Relaxed structures from a DFT study of these cases:
- an O vacancy with added 2 H near the interface of monoclinic HfO2(001) on amorphous SiO2
- an O vacancy near the interface of monoclinic HfO2(001) on amorphous SiO2

They can include metastable forms and reference structures, such as a clean host or a free molecule. Learned potentials proposed many of the starting structures, and made any amorphous part.

A periodic cell (H2Hf50O177Si39, charge +1, net moment 1 μB), relaxed in r2SCAN:
268
Lattice="11.4649 0 0 0.1224 11.5557 0 0 0 26.6217" pbc="T T T"
O 0.517 4.098 0.042
O 10.481 1.85 0.09
O 2.875 8.665 0.072
O 7.929 8.861 0.106
O 3.441 11.341 0.092
O 1.18 6.747 0.209
O 6.128 4.188 0.3
O 2.765 2.317 0.501
O 9.624 5.314 0.525
O 0.58 9.322 0.499
O 7.443 0.281 0.597
O 5.468 7.041 0.718
Hf 5.672 11.423 0.662
Hf 3.559 6.804 0.905
Hf 9.987 9.032 0.962
Hf 0.766 2.253 1.208
Hf 7.739 4.516 1.234
Hf 9.111 0.807 1.383
Hf 4.702 3.214 1.375
Hf 2.392 10.112 1.538
Hf 0.116 5.603 1.572
O 3.596 4.937 1.747
Hf 6.812 8.019 1.67
O 1.178 0.331 1.769
O 8.292 2.71 1.806
O 5.841 9.758 1.89
O 10.619 7.375 2.005
O 5.453 1.468 2.361
O 10.112 10.71 2.388
O 0.892 3.792 2.533
O 7.729 6.189 2.46
O 3.27 8.364 2.557
O 10.799 1.765 2.733
O 8.6 8.688 2.724
O 6.278 4.043 2.823
O 1.633 6.283 2.849
O 3.829 10.976 2.793
O 3.513 2.871 3.208
O 10.296 5.13 3.221
O 8.113 0.571 3.264
O 1.22 9.747 3.258
O 5.859 7.597 3.482
Hf 0.196 0.017 3.638
Hf 7.129 2.311 3.671
Hf 2.607 4.643 3.689
Hf 9.475 6.987 3.706
Hf 4.817 9.368 3.745
Hf 3.96 1.079 4.01
Hf 10.844 3.377 4.137
Hf 1.757 7.953 4.118
Hf 8.65 10.324 4.081
Hf 6.3 5.714 4.165
O 1.921 0.796 4.409
O 8.841 3.038 4.518
O 4.303 5.407 4.487
O 6.636 10.039 4.47
O 11.21 7.565 4.579
O 5.847 1.342 5.035
O 10.521 10.579 5.036
O 1.291 3.661 5.09
O 8.198 5.953 5.117
O 3.625 8.272 5.159
O 11.136 1.495 5.336
O 6.587 3.812 5.384
O 2.052 6.106 5.443
O 8.933 8.411 5.386
O 4.361 10.742 5.373
O 3.576 2.091 5.867
O 10.483 4.42 5.946
O 1.343 9.024 5.908
O 8.252 11.354 5.904
O 5.935 6.627 6.054
Hf 1.584 1.762 6.262
Hf 8.469 4.082 6.335
Hf 10.835 8.626 6.333
Hf 6.271 10.97 6.299
Hf 3.914 6.377 6.388
Hf 9.865 0.46 6.68
Hf 5.299 2.78 6.683
Hf 3.086 9.676 6.737
Hf 0.759 5.078 6.778
Hf 7.666 7.382 6.802
O 4.348 4.549 7.144
O 6.705 9.162 7.128
O 2.142 11.488 7.072
O 8.976 2.28 7.172
O 11.327 6.883 7.262
O 10.843 10.315 7.626
O 6.216 1.091 7.678
O 1.63 3.367 7.7
O 8.564 5.675 7.768
O 3.969 8.001 7.771
O 0.058 1.303 7.948
O 7.007 3.637 7.993
O 9.347 8.204 8.048
O 4.79 10.573 7.984
O 2.443 5.924 8.09
O 8.776 0.092 8.501
O 4.199 2.413 8.472
O 1.921 9.307 8.491
O 11.121 4.699 8.607
O 6.652 7.057 8.701
Hf 0.989 11.111 8.823
Hf 7.896 1.898 8.928
Hf 3.299 4.211 8.987
Hf 5.614 8.845 9.003
Hf 10.227 6.515 9.074
Hf 4.786 0.681 9.256
Hf 0.125 2.891 9.349
Hf 9.357 9.86 9.325
Hf 7.121 5.21 9.4
Hf 2.487 7.604 9.448
O 2.752 0.058 9.71
O 7.355 9.584 9.736
O 5.107 4.886 9.815
O 9.624 2.371 9.92
H 3.299 10.693 9.933
O 0.534 7.034 9.977
O 11.246 10.112 10.176
O 6.544 0.825 10.333
O 1.96 3.165 10.285
O 8.969 5.351 10.388
O 4.453 7.653 10.378
O 0.556 0.957 10.547
O 7.289 3.281 10.564
O 2.859 5.543 10.724
O 9.688 7.902 10.756
O 4.25 1.778 10.964
O 9.01 10.957 11.1
O 11.174 3.879 11.218
O 2.102 8.767 11.153
Hf 4.791 5.936 11.538
O 6.762 6.133 11.485
Hf 2.373 1.231 11.631
Hf 9.128 3.587 11.596
Hf 7.127 10.425 11.61
Hf 0.123 8.205 11.737
Hf 3.92 9.358 11.824
Hf 10.792 11.525 11.816
Hf 6.01 2.144 11.942
Hf 1.4 4.609 11.952
O 3.267 11.121 12.263
Hf 8.455 7.006 12.373
O 7.567 8.757 12.462
O 4.986 3.957 12.556
O 1.488 6.792 12.628
O 11.044 9.828 12.694
O 9.671 1.615 12.815
O 2.498 3.004 12.825
O 7.269 0.543 12.924
O 4.047 7.52 12.976
O 0.818 0.63 13.127
O 7.595 2.98 13.078
O 9.291 4.93 13.09
O 10.509 7.023 13.174
O 4.855 1.307 13.448
O 5.566 10.207 13.378
Si 3.743 3.728 13.589
O 0.404 4.696 13.646
O 3.181 5.277 13.623
Si 8.275 1.617 13.667
Si 2.719 6.849 13.66
H 6.04 9.5 13.855
Si 10.544 5.532 13.957
O 1.639 9.838 14.285
Si 5.044 0.015 14.364
O 8.123 6.925 14.365
Si 0.886 11.306 14.483
O 3.995 3.208 15.047
O 10.824 11.064 15.023
O 2.333 7.443 15.106
O 3.944 10.952 15.17
O 8.239 1.612 15.294
O 6.15 0.213 15.502
O 8.958 9.168 15.496
O 10.385 5.372 15.559
Si 1.599 8.821 15.564
O 1.56 0.435 15.736
Si 8.27 7.698 15.755
O 11.501 8.658 15.913
Si 10.349 9.82 15.974
Si 6.95 1.366 16.298
O 6.79 7.899 16.358
Si 2.9 11.118 16.381
O 6.086 2.737 16.501
Si 4.656 3.516 16.487
O 4.721 5.128 16.624
O 2.383 9.611 16.753
O 9.085 6.974 16.981
Si 10.278 5.885 17.092
O 3.587 2.96 17.547
O 0.208 6.572 17.547
O 10.226 10.372 17.468
O 3.437 0.314 17.629
O 4.607 7.676 17.592
O 7.27 0.763 17.758
Si 4.236 6.108 17.842
Si 6.109 8.305 17.758
O 6.338 9.89 17.884
O 2.665 5.965 18.104
O 10.019 4.739 18.247
Si 3.114 1.698 18.425
O 1.535 1.73 18.719
Si 1.253 6.366 18.763
Si 7.063 11.054 18.753
O 5.082 5.569 19.11
O 6.692 7.647 19.131
Si 10.094 10.583 19.056
O 10.768 0.374 19.444
O 8.501 10.641 19.397
O 1.41 7.718 19.616
O 4.021 1.739 19.741
Si 10.735 4.402 19.702
O 0.689 5.188 19.714
O 10.811 9.363 19.848
Si 0.401 1.479 19.86
O 5.966 11.357 19.896
O 11.027 2.845 19.979
Si 6.176 6.371 19.985
O 7.425 5.424 20.311
Si 0.78 8.92 20.471
O 1.856 10.143 20.451
Si 4.858 0.774 20.724
O 9.837 4.879 20.964
O 1.2 1.014 21.214
O 5.429 6.766 21.379
O 5.9 1.683 21.545
Si 8.358 5.019 21.569
Si 2.216 11.249 21.599
O 3.823 11.552 21.589
O 5.237 4.162 21.958
O 0.565 8.488 22.024
O 7.778 3.605 22.175
Si 6.28 2.995 22.385
Si 5.025 5.676 22.507
O 8.3 6.214 22.687
O 1.716 10.612 23.027
O 3.534 5.804 23.056
Si 0.743 9.332 23.393
O 5.987 5.847 23.799
O 6.072 2.497 23.922
O 10.767 9.806 23.934
Si 7.377 6.615 23.977
O 10.126 0.702 24.312
O 7.095 8.175 24.251
O 11.233 2.991 24.402
O 1.692 4.704 24.351
Si 3.21 5.187 24.528
O 8.271 10.418 24.486
O 3.53 1.44 24.581
O 1.323 8.396 24.58
O 10.685 5.505 24.748
Si 9.802 10.767 24.785
Si 4.803 2.447 24.897
O 4.126 3.903 24.927
Si 0.317 4.37 25.051
Si 11.084 1.617 25.189
O 8.116 6.03 25.305
Si 7.262 9.424 25.285
O 1.117 1.075 25.661
O 3.452 6.251 25.665
O 5.929 10.21 25.709
Si 9.662 6.22 25.768
Si 2.751 1.107 25.967
O 10.125 7.728 26.001
Si 1.374 8.227 26.18
O 5.204 1.849 26.373
O 9.967 10.774 26.406

A periodic cell (H2Hf50O177Si39), relaxed in r2SCAN:
268
Lattice="11.4649 0 0 0.1224 11.5557 0 0 0 26.6217" pbc="T T T"
O 10.492 1.841 0.104
O 0.528 4.091 0.057
O 2.878 8.654 0.086
O 7.936 8.845 0.117
O 3.451 11.332 0.09
O 1.173 6.739 0.21
O 6.15 4.178 0.309
O 2.774 2.31 0.509
O 9.639 5.309 0.536
O 0.585 9.318 0.513
O 7.451 0.265 0.617
O 5.46 7.031 0.747
Hf 5.677 11.415 0.695
Hf 3.551 6.795 0.949
Hf 9.993 9.027 0.984
Hf 0.776 2.248 1.228
Hf 7.755 4.505 1.254
Hf 9.118 0.801 1.406
Hf 4.725 3.206 1.394
Hf 2.406 10.109 1.549
Hf 0.128 5.597 1.594
Hf 6.821 7.999 1.69
O 1.19 0.327 1.771
O 8.307 2.7 1.812
O 3.613 4.917 1.755
O 5.859 9.744 1.897
O 10.626 7.367 2.01
O 5.47 1.457 2.365
O 10.125 10.702 2.396
O 7.745 6.178 2.476
O 0.909 3.786 2.55
O 3.288 8.366 2.563
O 10.811 1.761 2.742
O 8.611 8.681 2.734
O 6.293 4.033 2.833
O 1.673 6.284 2.828
O 3.856 10.979 2.779
O 3.542 2.868 3.231
O 10.322 5.131 3.241
O 8.135 0.57 3.284
O 1.242 9.749 3.263
O 5.877 7.59 3.499
Hf 0.213 0.017 3.653
Hf 7.143 2.309 3.699
Hf 2.623 4.636 3.705
Hf 9.486 6.985 3.73
Hf 4.833 9.365 3.756
Hf 3.976 1.068 4.033
Hf 1.77 7.95 4.129
Hf 8.663 10.315 4.104
Hf 10.858 3.371 4.164
Hf 6.316 5.704 4.193
O 1.935 0.804 4.407
O 8.855 3.053 4.515
O 4.319 5.399 4.492
O 6.652 10.034 4.469
O 11.224 7.567 4.571
O 5.86 1.338 5.037
O 10.545 10.572 5.041
O 1.314 3.656 5.108
O 8.218 5.945 5.135
O 3.641 8.264 5.158
O 11.149 1.489 5.336
O 6.601 3.8 5.398
O 2.06 6.1 5.423
O 8.95 8.405 5.395
O 4.373 10.741 5.354
O 3.592 2.067 5.907
O 1.355 9.003 5.901
O 8.275 11.329 5.922
O 10.504 4.394 5.974
O 5.951 6.614 6.068
Hf 1.592 1.754 6.285
Hf 10.852 8.627 6.348
Hf 6.282 10.954 6.317
Hf 8.479 4.086 6.358
Hf 3.92 6.377 6.401
Hf 9.896 0.442 6.694
Hf 5.315 2.764 6.723
Hf 3.103 9.666 6.747
Hf 0.79 5.08 6.796
Hf 7.67 7.383 6.841
O 2.138 11.471 7.039
O 8.962 2.256 7.141
O 6.732 9.158 7.138
O 4.377 4.548 7.159
O 11.317 6.863 7.241
O 10.85 10.302 7.636
O 6.216 1.066 7.664
O 1.652 3.361 7.726
O 8.584 5.659 7.801
O 3.988 7.986 7.762
O 0.082 1.308 7.943
O 4.783 10.547 7.936
O 7.013 3.641 8
O 2.454 5.926 8.05
O 9.366 8.197 8.063
O 8.81 0.097 8.515
O 1.93 9.321 8.46
O 4.27 2.433 8.554
O 11.152 4.71 8.637
O 6.658 7.027 8.718
Hf 7.883 1.875 8.886
Hf 1.061 11.109 8.852
Hf 3.324 4.224 8.981
Hf 10.251 6.521 9.075
Hf 5.597 8.842 9.066
Hf 4.655 0.573 9.265
Hf 9.374 9.861 9.339
Hf 0.147 2.892 9.357
Hf 7.097 5.219 9.439
Hf 2.559 7.646 9.461
O 2.655 0.287 9.666
O 7.395 9.549 9.723
O 9.628 2.446 9.86
O 5.121 4.826 9.878
O 0.528 7.114 9.926
O 11.265 10.095 10.207
O 6.545 0.771 10.267
O 2.015 3.118 10.318
O 4.473 7.534 10.386
O 7.334 3.243 10.536
O 8.971 5.378 10.464
O 0.418 0.985 10.557
O 2.835 5.527 10.661
O 9.663 7.886 10.784
O 4.285 1.558 11.105
O 2.145 8.808 11.136
O 8.977 10.939 11.117
O 11.255 3.849 11.275
Hf 2.271 1.263 11.477
Hf 6.99 10.476 11.504
Hf 9.221 3.574 11.583
Hf 4.733 5.873 11.645
O 6.75 6.104 11.553
Hf 0.169 8.232 11.694
Hf 4.061 9.366 11.685
Hf 6.115 2.176 11.794
Hf 10.737 11.484 11.832
Hf 1.56 4.58 12.039
Hf 8.539 6.87 12.313
O 3.01 11.061 12.329
O 5.015 3.821 12.514
O 1.494 6.847 12.576
O 7.698 8.804 12.564
O 11.039 9.808 12.727
O 9.636 1.617 12.81
O 2.535 2.871 12.848
O 7.178 0.659 12.878
O 4.098 7.638 12.929
O 7.62 3.06 13.042
O 5.434 10.504 13.007
H 2.443 10.662 13.021
O 9.362 4.942 13.093
O 0.721 0.68 13.161
O 10.54 7.034 13.195
O 3.292 5.358 13.318
H 7.331 8.774 13.457
O 4.787 1.588 13.611
Si 8.234 1.679 13.64
Si 3.984 3.089 13.558
Si 2.778 6.885 13.556
O 0.496 4.732 13.69
Si 10.623 5.55 13.958
Si 5.035 0.039 14.198
O 8.075 6.938 14.327
O 1.591 9.96 14.277
Si 0.775 11.405 14.536
O 2.369 7.507 15.005
O 3.879 11.093 15.017
O 3.827 3.447 15.083
O 10.742 11.082 15.084
O 8.176 1.641 15.264
O 6.13 0.171 15.373
Si 1.637 8.862 15.501
O 8.964 9.103 15.524
O 10.403 5.35 15.553
O 1.496 0.491 15.777
Si 8.249 7.637 15.753
O 11.55 8.678 15.893
Si 10.344 9.778 15.994
Si 6.864 1.337 16.219
Si 2.909 11.184 16.297
O 5.965 2.688 16.408
O 6.785 7.848 16.389
Si 4.591 3.566 16.487
O 4.785 5.151 16.727
O 2.453 9.656 16.668
O 9.053 6.897 16.976
Si 10.273 5.843 17.084
O 3.478 0.37 17.538
O 10.234 10.285 17.505
O 3.54 3.016 17.574
O 0.173 6.574 17.556
O 4.589 7.695 17.632
O 7.191 0.754 17.689
Si 6.101 8.296 17.769
Si 4.22 6.131 17.898
O 6.329 9.882 17.865
O 2.639 5.987 18.1
O 10.028 4.691 18.236
Si 3.105 1.707 18.395
O 1.527 1.681 18.702
Si 7.033 11.064 18.718
Si 1.227 6.373 18.762
Si 10.074 10.574 19.074
O 5.006 5.63 19.217
O 6.677 7.665 19.161
O 10.754 0.37 19.431
O 8.476 10.683 19.372
O 1.364 7.728 19.614
O 3.998 1.726 19.721
Si 10.733 4.385 19.701
O 0.677 5.189 19.717
Si 0.4 1.46 19.852
O 10.767 9.378 19.922
O 5.949 11.364 19.875
O 11.044 2.834 19.985
Si 6.16 6.404 20.037
O 7.405 5.434 20.318
Si 0.753 8.918 20.496
O 1.837 10.134 20.456
Si 4.841 0.775 20.709
O 9.819 4.863 20.95
O 1.192 1.002 21.212
O 5.874 1.698 21.526
O 5.466 6.803 21.456
Si 8.345 5.013 21.567
Si 2.209 11.239 21.601
O 3.816 11.545 21.578
O 5.233 4.181 21.976
O 0.573 8.472 22.046
O 7.766 3.595 22.163
Si 6.265 2.997 22.385
Si 5.036 5.688 22.554
O 8.299 6.201 22.693
O 1.719 10.605 23.03
O 3.544 5.822 23.094
Si 0.747 9.326 23.411
O 6.004 5.827 23.842
O 6.068 2.482 23.914
O 10.77 9.807 23.937
Si 7.391 6.608 23.997
O 10.129 0.697 24.326
O 7.103 8.169 24.262
O 11.236 2.986 24.418
O 1.705 4.686 24.363
O 8.276 10.408 24.498
O 3.534 1.44 24.589
Si 3.216 5.183 24.559
O 1.33 8.397 24.596
O 10.704 5.503 24.76
Si 9.806 10.761 24.8
Si 4.81 2.44 24.91
O 4.143 3.9 24.93
Si 0.328 4.362 25.07
Si 11.091 1.61 25.206
O 8.14 6.026 25.314
Si 7.267 9.417 25.304
O 1.126 1.064 25.66
O 3.45 6.237 25.701
O 5.937 10.206 25.724
Si 9.683 6.22 25.784
Si 2.757 1.101 25.978
O 10.137 7.731 26.005
Si 1.377 8.221 26.197
O 5.217 1.843 26.379
O 9.975 10.765 26.417

A periodic cell (H2Hf50O177Si39), relaxed in r2SCAN:
268
Lattice="11.4649 0 0 0.1224 11.5557 0 0 0 26.6217" pbc="T T T"
O 10.477 1.849 0.11
O 0.519 4.094 0.059
O 2.865 8.658 0.089
O 7.923 8.844 0.121
O 3.434 11.335 0.087
O 1.162 6.741 0.213
O 6.141 4.179 0.313
O 2.763 2.311 0.515
O 9.627 5.311 0.537
O 0.571 9.319 0.516
O 7.436 0.264 0.631
Hf 5.662 11.415 0.694
O 5.451 7.026 0.757
Hf 3.54 6.797 0.947
Hf 9.98 9.028 0.988
Hf 0.764 2.25 1.23
Hf 7.745 4.507 1.259
Hf 9.107 0.801 1.412
Hf 4.713 3.209 1.393
Hf 2.39 10.114 1.549
Hf 0.115 5.598 1.595
Hf 6.81 8 1.694
O 1.17 0.326 1.772
O 8.295 2.702 1.819
O 3.598 4.92 1.754
O 5.839 9.739 1.893
O 10.613 7.367 2.014
O 5.459 1.463 2.368
O 10.115 10.703 2.409
O 7.735 6.18 2.483
O 0.896 3.789 2.552
O 3.275 8.367 2.565
O 10.798 1.764 2.746
O 8.599 8.684 2.74
O 6.282 4.04 2.838
O 1.658 6.287 2.829
O 3.844 10.985 2.77
O 3.532 2.876 3.231
O 10.308 5.131 3.244
O 8.13 0.576 3.295
O 1.233 9.753 3.271
O 5.871 7.594 3.511
Hf 0.199 0.02 3.658
Hf 7.133 2.313 3.701
Hf 2.61 4.639 3.704
Hf 9.47 6.984 3.732
Hf 4.817 9.366 3.751
Hf 3.962 1.073 4.027
Hf 1.759 7.949 4.128
Hf 8.652 10.318 4.111
Hf 10.843 3.372 4.167
Hf 6.306 5.705 4.202
O 1.921 0.821 4.393
O 8.842 3.056 4.523
O 4.308 5.407 4.493
O 6.638 10.049 4.454
O 11.21 7.568 4.573
O 5.851 1.338 5.04
O 1.3 3.656 5.107
O 8.208 5.947 5.145
O 10.538 10.567 5.063
O 3.629 8.265 5.162
O 11.13 1.483 5.339
O 4.35 10.746 5.34
O 6.593 3.804 5.401
O 2.046 6.098 5.422
O 8.934 8.406 5.402
O 3.583 2.067 5.902
O 1.342 8.995 5.905
O 8.263 11.321 5.934
O 10.492 4.392 5.981
O 5.942 6.608 6.09
Hf 1.579 1.764 6.279
Hf 10.842 8.621 6.344
Hf 6.252 10.969 6.294
Hf 8.469 4.089 6.367
Hf 3.902 6.373 6.401
Hf 9.887 0.431 6.71
Hf 5.306 2.768 6.725
Hf 3.084 9.673 6.743
Hf 0.783 5.073 6.801
Hf 7.653 7.399 6.849
O 2.115 11.469 7.008
O 8.957 2.243 7.147
O 6.682 9.161 7.116
O 4.37 4.553 7.151
O 11.305 6.858 7.241
O 6.221 1.059 7.674
O 1.648 3.359 7.721
O 10.859 10.291 7.67
O 8.564 5.67 7.809
O 3.978 7.987 7.767
O 0.073 1.308 7.942
O 4.763 10.567 7.933
O 7.017 3.643 8.009
O 2.446 5.927 8.053
O 9.365 8.206 8.063
O 8.787 0.05 8.543
O 4.273 2.45 8.53
O 1.937 9.337 8.464
O 11.147 4.703 8.64
O 6.693 7.089 8.771
Hf 7.901 1.889 8.896
Hf 1.102 11.145 8.853
Hf 3.323 4.233 8.997
Hf 5.496 8.827 9.044
H 7.418 10.565 9.006
Hf 10.255 6.506 9.072
Hf 4.659 0.611 9.274
Hf 0.176 2.885 9.378
Hf 9.549 9.804 9.373
Hf 7.09 5.239 9.46
Hf 2.556 7.65 9.486
O 2.668 0.362 9.608
O 7.361 9.759 9.565
O 9.637 2.432 9.869
O 5.122 4.835 9.883
O 0.507 7.128 9.942
O 11.341 10.112 10.231
O 6.574 0.768 10.278
O 2.021 3.164 10.312
O 4.473 7.518 10.387
O 7.35 3.259 10.537
O 8.983 5.4 10.477
O 0.438 0.988 10.562
O 2.835 5.553 10.672
O 9.639 7.951 10.751
O 4.327 1.663 11.061
O 9.001 10.882 11.125
O 2.13 8.793 11.152
O 11.256 3.853 11.275
Hf 2.322 1.189 11.53
Hf 9.239 3.577 11.59
O 6.755 6.091 11.557
Hf 7.015 10.541 11.575
Hf 4.723 5.895 11.666
Hf 0.201 8.231 11.736
Hf 3.996 9.446 11.724
Hf 6.124 2.213 11.801
Hf 10.765 11.507 11.858
Hf 1.583 4.562 12.042
O 3.14 11.126 12.245
Hf 8.548 6.863 12.306
O 7.647 8.776 12.492
O 5.032 3.825 12.556
O 1.495 6.851 12.621
O 11.023 9.806 12.726
O 9.649 1.626 12.815
O 7.202 0.681 12.878
O 2.546 2.86 12.851
O 4.088 7.653 12.945
O 0.749 0.63 13.138
O 7.638 3.075 13.055
O 9.365 4.938 13.1
O 5.511 10.479 13.057
O 10.537 7.022 13.174
O 3.3 5.357 13.315
H 7.143 8.68 13.314
O 4.773 1.554 13.611
Si 3.99 3.064 13.57
Si 2.789 6.882 13.59
Si 8.253 1.7 13.657
O 0.496 4.711 13.682
Si 10.636 5.54 13.955
Si 5.037 0.011 14.225
O 8.061 6.954 14.301
O 1.635 9.827 14.268
Si 0.876 11.285 14.471
O 3.833 3.431 15.092
O 2.388 7.424 15.071
O 3.952 10.967 15.071
O 10.829 11.029 15.062
O 8.2 1.658 15.278
O 6.152 0.204 15.374
Si 1.649 8.795 15.529
O 8.991 9.1 15.504
O 10.422 5.363 15.551
O 1.573 0.426 15.706
Si 8.249 7.652 15.732
O 11.555 8.617 15.916
Si 10.383 9.755 15.979
Si 6.881 1.354 16.231
Si 2.937 11.114 16.306
O 5.985 2.708 16.42
O 6.786 7.872 16.369
Si 4.594 3.558 16.495
O 4.775 5.144 16.733
O 2.443 9.606 16.705
O 9.035 6.888 16.954
Si 10.264 5.847 17.084
O 3.477 0.333 17.548
O 10.242 10.284 17.484
O 3.548 2.988 17.574
O 0.153 6.577 17.585
O 4.589 7.692 17.618
O 7.198 0.761 17.7
Si 6.097 8.3 17.754
Si 4.209 6.133 17.894
O 6.315 9.888 17.863
O 2.629 5.986 18.099
O 10.016 4.686 18.228
Si 3.101 1.677 18.387
O 1.52 1.661 18.687
Si 7.034 11.061 18.716
Si 1.22 6.361 18.775
O 6.674 7.664 19.145
Si 10.076 10.557 19.054
O 4.993 5.637 19.219
O 10.751 0.35 19.433
O 8.478 10.662 19.357
O 1.368 7.702 19.646
O 3.984 1.704 19.72
Si 10.723 4.369 19.69
O 0.671 5.166 19.717
Si 0.396 1.445 19.839
O 10.766 9.356 19.9
O 5.96 11.36 19.884
O 11.033 2.817 19.968
Si 6.153 6.41 20.028
O 7.397 5.437 20.314
Si 0.744 8.907 20.498
O 1.83 10.122 20.459
Si 4.836 0.763 20.709
O 9.809 4.847 20.942
O 1.191 0.996 21.202
O 5.856 1.697 21.53
O 5.463 6.808 21.452
Si 8.336 5.009 21.559
Si 2.204 11.233 21.597
O 3.813 11.529 21.581
O 5.221 4.184 21.973
O 0.547 8.479 22.052
O 7.752 3.594 22.159
Si 6.251 2.998 22.381
Si 5.03 5.693 22.547
O 8.295 6.196 22.688
O 1.709 10.607 23.031
O 3.538 5.826 23.093
Si 0.734 9.332 23.414
O 5.996 5.83 23.838
O 6.055 2.487 23.915
Si 7.386 6.608 23.989
O 10.763 9.816 23.953
O 10.111 0.706 24.335
O 7.099 8.169 24.261
O 11.223 2.994 24.42
O 1.699 4.689 24.365
O 8.265 10.412 24.506
O 3.519 1.448 24.59
Si 3.21 5.188 24.557
O 1.319 8.4 24.598
O 10.699 5.511 24.764
Si 9.794 10.768 24.81
Si 4.799 2.444 24.91
O 4.134 3.906 24.94
Si 0.321 4.367 25.071
Si 11.075 1.619 25.21
O 8.133 6.027 25.31
Si 7.257 9.415 25.306
O 1.111 1.074 25.666
O 3.441 6.245 25.699
O 5.926 10.205 25.726
Si 9.672 6.223 25.785
Si 2.744 1.106 25.978
O 10.125 7.734 26.011
Si 1.364 8.223 26.198
O 5.205 1.843 26.38
O 9.96 10.772 26.428
